DFT results

When MnAg20Au15 (space group Pmm2, no. 25) is calculated with r²SCAN, the formation enthalpy is -0.07 eV/atom.
When Zn16TiGe8Si7N32 (space group P1, no. 1) is calculated with r2SCANh, the formation enthalpy is -0.67 eV/atom.